Relaxed structures from a DFT study of OH adsorbed on fluorinated α-Al2O3(1-102), with 8.2 terminal F and 8.2 bridging F per nm²

They can include metastable forms and reference structures, such as a clean host or a free molecule. Learned potentials proposed many of the starting structures, and made any amorphous part.

A slab (Al60F40HO71, net moment 1 μB), relaxed in r2SCAN+rVV10 with the first 60 atoms held:
172
Lattice="10.7983 0 0 0.6738 11.2722 0 0 0 29" pbc="T T F"
F 8.85 0.266 5
F 0.411 1.904 5.001
F 4.666 2.52 5.001
F 7.024 4.159 5.001
F 0.482 4.775 5.001
F 2.84 6.413 5.001
F 7.095 7.029 5
F 9.453 8.667 5.001
F 2.911 9.284 5.001
F 5.269 10.922 5.001
F 1.98 0.335 6.452
F 6.678 0.714 6.452
F 8.594 2.59 6.452
F 2.493 2.968 6.452
F 4.409 4.844 6.452
F 9.107 5.222 6.452
F 11.023 7.099 6.452
F 4.922 7.477 6.452
F 6.838 9.353 6.452
F 0.738 9.731 6.452
Al 8.525 0.551 6.565
Al 0.829 1.789 6.566
Al 4.34 2.805 6.566
Al 7.442 4.043 6.566
Al 10.954 5.06 6.566
Al 3.258 6.297 6.566
Al 6.769 7.314 6.565
Al 9.871 8.552 6.565
Al 2.585 9.569 6.565
Al 5.686 10.806 6.566
O 10.213 0.896 7.395
O 4.372 1.134 7.395
O 6.029 3.15 7.395
O 10.986 3.389 7.395
O 1.844 5.405 7.395
O 6.801 5.643 7.395
O 8.458 7.659 7.395
O 2.617 7.898 7.395
O 4.273 9.914 7.395
O 9.231 10.152 7.395
Al 2.865 0.33 8.176
Al 6.187 1.45 8.176
Al 9.479 2.585 8.176
Al 2.002 3.704 8.176
Al 5.295 4.839 8.176
Al 8.616 5.959 8.176
Al 1.11 7.094 8.176
Al 4.431 8.213 8.176
Al 7.724 9.348 8.176
Al 11.045 10.468 8.176
O 8.004 1.367 8.489
O 1.796 1.802 8.488
O 3.819 3.622 8.489
O 8.411 4.057 8.489
O 10.433 5.876 8.489
O 4.226 6.311 8.489
O 6.248 8.13 8.489
O 10.84 8.565 8.489
O 2.063 10.385 8.489
O 6.655 10.82 8.489
O 5.479 1.735 9.846
O 10.107 2.154 9.841
O 8.336 8.91 9.846
O 10.354 10.739 9.847
O 1.311 3.985 9.856
O 5.905 4.417 9.858
O 7.919 6.234 9.852
O 1.73 6.67 9.854
O 3.736 8.487 9.862
O 4.144 11.17 9.852
Al 8.585 0.919 10.184
Al 1.114 2.038 10.196
Al 4.407 3.191 10.197
Al 7.723 4.3 10.187
Al 11.019 5.445 10.188
Al 3.549 6.56 10.197
Al 6.834 7.695 10.195
Al 10.146 8.816 10.187
Al 2.656 9.958 10.196
Al 5.955 11.067 10.199
O 7.84 2.588 10.848
O 7.094 0.07 10.852
O 1.234 0.342 10.916
O 2.917 2.349 10.925
O 9.536 4.609 10.898
O 3.664 4.859 10.93
O 5.344 6.854 10.935
O 10.282 7.115 10.923
O 1.163 9.117 10.924
O 6.083 9.354 10.914
Al 6.357 1.751 11.598
Al 9.656 2.883 11.591
Al 2.152 4.014 11.615
Al 8.78 6.272 11.628
Al 1.292 7.416 11.627
Al 4.597 8.54 11.647
Al 7.883 9.68 11.63
Al 11.209 10.789 11.629
Al 3.041 0.648 11.676
Al 5.478 5.143 11.652
O 4.845 0.527 11.971
O 9.469 0.958 11.969
O 0.663 2.792 11.99
O 5.29 3.24 12.004
O 7.296 5.048 11.994
O 1.103 5.497 11.981
O 3.099 7.305 12.001
O 7.701 7.732 11.974
O 9.707 9.55 11.966
O 3.506 9.987 12.002
O 6.967 1.268 13.192
O 8.933 3.114 13.203
O 2.768 3.55 13.291
O 9.408 5.839 13.334
O 7.203 9.903 13.33
O 2.256 0.884 13.358
O 4.816 5.413 13.387
O 0.621 7.67 13.368
O 5.173 8.101 13.373
O 0.986 10.339 13.358
Al 8.687 1.336 13.624
Al 8.007 4.545 13.629
Al 0.427 5.78 13.648
Al 7.006 8.052 13.636
Al 10.288 9.111 13.623
Al 5.543 0.251 13.727
Al 1.203 2.361 13.715
Al 4.707 3.402 13.735
Al 3.713 6.9 13.671
Al 2.835 10.292 13.683
O 4.626 1.761 14.344
O 0.833 4.107 14.354
O 7.167 6.391 14.422
O 8.837 8.324 14.444
O 9.573 10.835 14.413
O 6.479 3.862 14.527
O 2.265 6.11 14.523
O 2.989 8.58 14.482
O 4.59 10.605 14.483
O 10.532 1.577 14.58
Al 5.764 5.497 15.074
Al 11.261 11.09 15.11
Al 8.857 6.62 15.212
Al 8.15 9.949 15.232
Al 3.39 0.953 15.304
F 8.719 4.678 15.349
Al 1.575 7.704 15.274
Al 4.692 8.971 15.273
F 8.2 1.945 15.385
F 2.236 2.41 15.41
F 4.118 4.227 15.387
F 10.717 6.458 15.38
F 6.524 8.743 15.4
F 11.185 9.179 15.417
F 2.217 10.97 15.446
F 6.979 11.258 15.377
Al 2.29 4.452 15.45
F 4.656 6.835 15.467
Al 9.783 2.216 16.32
Al 7.018 3.308 16.285
F 10.1 0.515 16.724
F 6.353 4.969 16.676
F 5.819 2.34 16.831
F 0.223 3.212 16.756
F 8.521 6.85 16.809
F 8.72 9.838 16.775
F 3.529 0.738 16.916
F 1.852 7.638 16.88
F 4.38 9.102 16.869
F 2.196 4.844 17.026
O 8.487 3.05 17.34
H 8.774 3.686 18.004

A slab (Al60F40HO71, net moment 1 μB), relaxed in r2SCAN+rVV10 with the first 60 atoms held:
172
Lattice="10.7983 0 0 0.6738 11.2722 0 0 0 29" pbc="T T F"
F 8.85 0.266 5
F 0.411 1.904 5.001
F 4.666 2.52 5.001
F 7.024 4.159 5.001
F 0.482 4.775 5.001
F 2.84 6.413 5.001
F 7.095 7.029 5
F 9.453 8.667 5.001
F 2.911 9.284 5.001
F 5.269 10.922 5.001
F 1.98 0.335 6.452
F 6.678 0.714 6.452
F 8.594 2.59 6.452
F 2.493 2.968 6.452
F 4.409 4.844 6.452
F 9.107 5.222 6.452
F 11.023 7.099 6.452
F 4.922 7.477 6.452
F 6.838 9.353 6.452
F 0.738 9.731 6.452
Al 8.525 0.551 6.565
Al 0.829 1.789 6.566
Al 4.34 2.805 6.566
Al 7.442 4.043 6.566
Al 10.954 5.06 6.566
Al 3.258 6.297 6.566
Al 6.769 7.314 6.565
Al 9.871 8.552 6.565
Al 2.585 9.569 6.565
Al 5.686 10.806 6.566
O 10.213 0.896 7.395
O 4.372 1.134 7.395
O 6.029 3.15 7.395
O 10.986 3.389 7.395
O 1.844 5.405 7.395
O 6.801 5.643 7.395
O 8.458 7.659 7.395
O 2.617 7.898 7.395
O 4.273 9.914 7.395
O 9.231 10.152 7.395
Al 2.865 0.33 8.176
Al 6.187 1.45 8.176
Al 9.479 2.585 8.176
Al 2.002 3.704 8.176
Al 5.295 4.839 8.176
Al 8.616 5.959 8.176
Al 1.11 7.094 8.176
Al 4.431 8.213 8.176
Al 7.724 9.348 8.176
Al 11.045 10.468 8.176
O 8.004 1.367 8.489
O 1.796 1.802 8.488
O 3.819 3.622 8.489
O 8.411 4.057 8.489
O 10.433 5.876 8.489
O 4.226 6.311 8.489
O 6.248 8.13 8.489
O 10.84 8.565 8.489
O 2.063 10.385 8.489
O 6.655 10.82 8.489
O 5.484 1.725 9.848
O 10.101 2.161 9.848
O 7.918 6.237 9.85
O 10.351 10.742 9.849
O 1.311 3.977 9.856
O 5.905 4.417 9.851
O 1.725 6.66 9.853
O 3.736 8.492 9.853
O 8.338 8.917 9.85
O 4.147 11.178 9.853
Al 8.589 0.926 10.197
Al 1.109 2.052 10.193
Al 4.41 3.181 10.191
Al 7.722 4.299 10.186
Al 11.018 5.433 10.188
Al 3.539 6.556 10.192
Al 6.835 7.697 10.19
Al 10.155 8.816 10.194
Al 2.644 9.955 10.193
Al 5.963 11.076 10.191
O 7.091 0.087 10.903
O 1.231 0.355 10.922
O 2.916 2.356 10.931
O 7.83 2.593 10.862
O 9.528 4.607 10.905
O 3.663 4.854 10.928
O 5.342 6.858 10.914
O 10.276 7.106 10.924
O 1.159 9.102 10.893
O 6.089 9.367 10.912
Al 3.032 0.65 11.65
Al 6.378 1.757 11.638
Al 9.635 2.882 11.616
Al 2.17 4.003 11.646
Al 5.479 5.153 11.628
Al 8.77 6.268 11.624
Al 1.284 7.414 11.627
Al 4.594 8.543 11.619
Al 7.903 9.667 11.629
Al 11.196 10.797 11.638
O 4.846 0.54 11.977
O 9.438 0.967 11.97
O 0.665 2.812 12.003
O 5.284 3.223 11.972
O 7.284 5.051 11.983
O 1.09 5.472 11.977
O 3.098 7.305 11.979
O 7.694 7.73 11.974
O 9.706 9.546 11.977
O 3.51 9.995 11.98
O 8.905 3.138 13.224
O 6.938 1.313 13.328
O 9.36 5.847 13.349
O 5.187 8.095 13.323
O 7.213 9.905 13.338
O 1.015 10.271 13.277
O 2.345 0.921 13.365
O 2.78 3.621 13.37
O 4.8 5.393 13.355
O 0.596 7.634 13.362
Al 5.489 0.122 13.641
Al 4.625 3.485 13.635
Al 7.944 4.544 13.643
Al 0.374 5.757 13.608
Al 3.747 6.886 13.637
Al 6.994 8.024 13.633
Al 2.785 10.275 13.645
Al 8.821 1.365 13.75
Al 1.123 2.335 13.71
Al 10.341 9.163 13.66
O 10.578 1.429 14.384
O 4.733 1.822 14.437
O 2.247 6.091 14.426
O 7.165 6.32 14.438
O 8.819 8.326 14.434
O 2.998 8.575 14.438
O 4.634 10.592 14.423
O 6.409 3.823 14.465
O 0.55 4.129 14.504
O 9.609 10.791 14.479
Al 2.329 4.386 15.057
Al 3.293 0.927 15.188
Al 5.77 5.425 15.246
Al 8.823 6.662 15.169
Al 1.598 7.699 15.207
Al 4.672 8.945 15.249
Al 8.182 9.946 15.245
Al 6.432 2.131 15.293
F 6.31 0.076 15.384
F 8.166 1.879 15.393
F 2.149 2.404 15.378
F 10.686 6.432 15.406
F 4.614 6.866 15.37
F 6.496 8.733 15.368
F 11.226 9.077 15.385
F 2.293 10.976 15.366
Al 11.233 11.225 15.363
F 4.073 4.277 15.458
F 8.922 4.721 15.49
Al 10.603 4.22 16.252
F 1.565 4.568 16.642
F 3.64 0.803 16.778
F 5.991 2.461 16.831
F 6.222 5.355 16.818
F 8.617 6.927 16.817
F 1.893 7.386 16.791
F 4.314 9.143 16.826
F 8.516 9.743 16.83
F 10.289 2.743 16.869
F 10.996 11.27 16.97
H 9.389 5.89 17.67
O 10.142 5.218 17.791

A slab (Al60F40HO71, net moment 1 μB), relaxed in r2SCAN+rVV10 with the first 60 atoms held:
172
Lattice="10.7983 0 0 0.6738 11.2722 0 0 0 29" pbc="T T F"
F 8.85 0.266 5
F 0.411 1.904 5.001
F 4.666 2.52 5.001
F 7.024 4.159 5.001
F 0.482 4.775 5.001
F 2.84 6.413 5.001
F 7.095 7.029 5
F 9.453 8.667 5.001
F 2.911 9.284 5.001
F 5.269 10.922 5.001
F 1.98 0.335 6.452
F 6.678 0.714 6.452
F 8.594 2.59 6.452
F 2.493 2.968 6.452
F 4.409 4.844 6.452
F 9.107 5.222 6.452
F 11.023 7.099 6.452
F 4.922 7.477 6.452
F 6.838 9.353 6.452
F 0.738 9.731 6.452
Al 8.525 0.551 6.565
Al 0.829 1.789 6.566
Al 4.34 2.805 6.566
Al 7.442 4.043 6.566
Al 10.954 5.06 6.566
Al 3.258 6.297 6.566
Al 6.769 7.314 6.565
Al 9.871 8.552 6.565
Al 2.585 9.569 6.565
Al 5.686 10.806 6.566
O 10.213 0.896 7.395
O 4.372 1.134 7.395
O 6.029 3.15 7.395
O 10.986 3.389 7.395
O 1.844 5.405 7.395
O 6.801 5.643 7.395
O 8.458 7.659 7.395
O 2.617 7.898 7.395
O 4.273 9.914 7.395
O 9.231 10.152 7.395
Al 2.865 0.33 8.176
Al 6.187 1.45 8.176
Al 9.479 2.585 8.176
Al 2.002 3.704 8.176
Al 5.295 4.839 8.176
Al 8.616 5.959 8.176
Al 1.11 7.094 8.176
Al 4.431 8.213 8.176
Al 7.724 9.348 8.176
Al 11.045 10.468 8.176
O 8.004 1.367 8.489
O 1.796 1.802 8.488
O 3.819 3.622 8.489
O 8.411 4.057 8.489
O 10.433 5.876 8.489
O 4.226 6.311 8.489
O 6.248 8.13 8.489
O 10.84 8.565 8.489
O 2.063 10.385 8.489
O 6.655 10.82 8.489
O 5.484 1.724 9.848
O 10.101 2.16 9.848
O 7.918 6.238 9.85
O 10.35 10.742 9.849
O 1.312 3.977 9.856
O 5.905 4.417 9.851
O 1.726 6.661 9.852
O 3.737 8.493 9.854
O 8.338 8.918 9.851
O 4.147 11.179 9.854
Al 8.588 0.924 10.197
Al 1.109 2.052 10.193
Al 4.41 3.182 10.192
Al 7.722 4.299 10.186
Al 11.019 5.433 10.188
Al 3.54 6.556 10.193
Al 6.834 7.697 10.191
Al 10.155 8.816 10.194
Al 2.645 9.956 10.194
Al 5.962 11.076 10.192
O 7.091 0.087 10.905
O 1.231 0.355 10.924
O 2.917 2.356 10.932
O 7.829 2.592 10.861
O 9.528 4.607 10.903
O 3.663 4.854 10.928
O 5.342 6.858 10.915
O 10.277 7.106 10.923
O 1.159 9.104 10.895
O 6.089 9.367 10.913
Al 6.378 1.758 11.64
Al 9.636 2.881 11.613
Al 2.17 4.003 11.647
Al 5.48 5.153 11.629
Al 8.769 6.268 11.623
Al 1.285 7.415 11.626
Al 4.593 8.543 11.62
Al 7.903 9.667 11.631
Al 11.197 10.796 11.64
Al 3.031 0.651 11.653
O 4.845 0.54 11.98
O 9.438 0.965 11.97
O 0.665 2.812 12.002
O 5.283 3.223 11.973
O 7.284 5.051 11.984
O 1.092 5.473 11.973
O 3.098 7.306 11.98
O 7.693 7.731 11.975
O 9.706 9.545 11.98
O 3.51 9.997 11.982
O 8.904 3.135 13.218
O 6.937 1.314 13.332
O 9.361 5.851 13.343
O 5.187 8.096 13.323
O 7.214 9.905 13.341
O 1.015 10.272 13.28
O 2.344 0.924 13.371
O 2.778 3.623 13.373
O 4.8 5.394 13.357
O 0.597 7.634 13.363
Al 5.488 0.121 13.643
Al 4.621 3.487 13.636
Al 7.948 4.542 13.644
Al 0.376 5.757 13.602
Al 3.747 6.886 13.637
Al 6.994 8.023 13.635
Al 2.785 10.276 13.647
Al 8.824 1.365 13.748
Al 1.119 2.343 13.714
Al 10.342 9.161 13.663
O 10.577 1.429 14.385
O 4.732 1.824 14.44
O 2.248 6.09 14.424
O 7.164 6.325 14.442
O 8.821 8.323 14.44
O 3 8.576 14.437
O 4.634 10.594 14.426
O 6.404 3.824 14.463
O 0.546 4.127 14.494
O 9.609 10.789 14.483
Al 2.319 4.388 15.068
Al 3.291 0.932 15.188
Al 5.771 5.425 15.244
Al 8.828 6.658 15.167
Al 1.603 7.699 15.208
Al 8.182 9.944 15.247
Al 6.435 2.131 15.286
Al 4.672 8.946 15.251
F 6.312 0.076 15.388
F 8.171 1.883 15.393
F 2.148 2.414 15.385
F 8.892 4.695 15.441
F 10.689 6.401 15.397
F 4.617 6.866 15.375
F 6.496 8.733 15.369
F 11.226 9.072 15.387
F 2.291 10.976 15.371
Al 11.234 11.227 15.364
F 4.068 4.282 15.465
Al 10.57 4.264 16.237
F 1.531 4.602 16.64
F 3.64 0.81 16.779
F 6.009 2.463 16.83
F 6.238 5.348 16.815
F 8.677 6.86 16.829
F 1.921 7.394 16.786
F 4.322 9.149 16.829
F 8.508 9.721 16.832
F 10.324 2.782 16.883
F 10.31 0.01 16.969
O 9.988 5.272 17.721
H 9.078 5.135 18.048

A slab (Al60F40O70), relaxed in r2SCAN+rVV10 with the first 60 atoms held:
170
Lattice="10.7983 0 0 0.6738 11.2722 0 0 0 29" pbc="T T F"
F 8.85 0.266 5
F 0.411 1.904 5.001
F 4.666 2.52 5.001
F 7.024 4.159 5.001
F 0.482 4.775 5.001
F 2.84 6.413 5.001
F 7.095 7.029 5
F 9.453 8.667 5.001
F 2.911 9.284 5.001
F 5.269 10.922 5.001
F 1.98 0.335 6.452
F 6.678 0.714 6.452
F 8.594 2.59 6.452
F 2.493 2.968 6.452
F 4.409 4.844 6.452
F 9.107 5.222 6.452
F 11.023 7.099 6.452
F 4.922 7.477 6.452
F 6.838 9.353 6.452
F 0.738 9.731 6.452
Al 8.525 0.551 6.565
Al 0.829 1.789 6.566
Al 4.34 2.805 6.566
Al 7.442 4.043 6.566
Al 10.954 5.06 6.566
Al 3.258 6.297 6.566
Al 6.769 7.314 6.565
Al 9.871 8.552 6.565
Al 2.585 9.569 6.565
Al 5.686 10.806 6.566
O 10.213 0.896 7.395
O 4.372 1.134 7.395
O 6.029 3.15 7.395
O 10.986 3.389 7.395
O 1.844 5.405 7.395
O 6.801 5.643 7.395
O 8.458 7.659 7.395
O 2.617 7.898 7.395
O 4.273 9.914 7.395
O 9.231 10.152 7.395
Al 2.865 0.33 8.176
Al 6.187 1.45 8.176
Al 9.479 2.585 8.176
Al 2.002 3.704 8.176
Al 5.295 4.839 8.176
Al 8.616 5.959 8.176
Al 1.11 7.094 8.176
Al 4.431 8.213 8.176
Al 7.724 9.348 8.176
Al 11.045 10.468 8.176
O 8.004 1.367 8.489
O 1.796 1.802 8.488
O 3.819 3.622 8.489
O 8.411 4.057 8.489
O 10.433 5.876 8.489
O 4.226 6.311 8.489
O 6.248 8.13 8.489
O 10.84 8.565 8.489
O 2.063 10.385 8.489
O 6.655 10.82 8.489
O 5.484 1.733 9.846
O 10.106 2.159 9.845
O 8.336 8.911 9.846
O 10.353 10.74 9.847
O 1.317 3.983 9.856
O 5.904 4.416 9.854
O 7.919 6.233 9.853
O 1.718 6.665 9.857
O 3.734 8.49 9.852
O 4.147 11.174 9.851
Al 8.587 0.924 10.182
Al 1.123 2.053 10.197
Al 4.407 3.186 10.194
Al 7.719 4.297 10.184
Al 11.024 5.431 10.193
Al 3.537 6.561 10.192
Al 6.835 7.695 10.191
Al 10.145 8.811 10.186
Al 2.651 9.957 10.194
Al 5.957 11.074 10.198
O 7.098 0.078 10.862
O 1.233 0.344 10.91
O 2.923 2.353 10.924
O 7.842 2.589 10.857
O 9.53 4.611 10.916
O 3.666 4.861 10.93
O 5.341 6.859 10.923
O 10.27 7.109 10.936
O 1.154 9.109 10.925
O 6.086 9.36 10.908
Al 6.359 1.752 11.611
Al 9.659 2.886 11.6
Al 5.465 5.146 11.641
Al 8.769 6.27 11.635
Al 1.269 7.394 11.645
Al 4.597 8.541 11.624
Al 7.876 9.684 11.629
Al 11.212 10.787 11.614
Al 3.047 0.655 11.665
Al 2.186 4.014 11.664
O 4.853 0.536 11.978
O 9.474 0.96 11.968
O 0.675 2.799 11.981
O 5.299 3.238 11.998
O 7.285 5.049 11.982
O 1.083 5.478 11.993
O 3.084 7.309 11.974
O 7.697 7.735 11.977
O 9.698 9.558 11.963
O 3.507 9.986 11.979
O 6.971 1.28 13.224
O 8.915 3.102 13.225
O 2.273 0.887 13.342
O 5.161 8.11 13.347
O 7.201 9.918 13.333
O 0.988 10.32 13.344
O 2.815 3.586 13.359
O 4.801 5.446 13.356
O 9.352 5.81 13.393
O 0.583 7.647 13.372
Al 8.691 1.319 13.604
Al 7.967 4.537 13.601
Al 3.683 6.92 13.636
Al 6.981 8.065 13.629
Al 10.28 9.089 13.599
Al 5.537 0.256 13.747
Al 1.237 2.428 13.689
Al 4.638 3.365 13.702
Al 0.378 5.665 13.684
Al 2.85 10.279 13.651
O 4.641 1.754 14.394
O 0.636 4.05 14.44
O 2.232 6.099 14.45
O 7.144 6.392 14.414
O 8.822 8.349 14.43
O 2.964 8.57 14.446
O 9.577 10.872 14.425
O 10.598 1.524 14.508
O 6.454 3.865 14.51
O 4.595 10.585 14.461
Al 5.682 5.521 15.013
Al 11.299 11.023 15.068
Al 2.268 4.407 15.201
Al 8.835 6.68 15.203
Al 1.538 7.664 15.226
Al 8.151 9.967 15.235
Al 3.35 0.922 15.265
Al 4.666 8.952 15.268
F 6.321 0.007 15.398
F 2.131 2.315 15.418
F 4.144 4.257 15.375
F 10.671 6.485 15.393
F 4.609 6.883 15.434
F 6.506 8.747 15.39
F 11.176 9.174 15.408
F 2.263 10.941 15.418
F 8.575 4.584 15.51
F 8.38 2.127 15.589
Al 10.097 2.176 16.111
Al 7.179 3.589 16.19
F 6.263 5.075 16.625
F 10.29 0.52 16.68
F 2.032 4.602 16.812
F 8.457 6.873 16.787
F 1.882 7.593 16.82
F 8.757 9.831 16.759
F 3.631 0.802 16.872
F 4.342 9.148 16.854
F 10.221 3.329 17.235
F 6.921 2.696 17.523
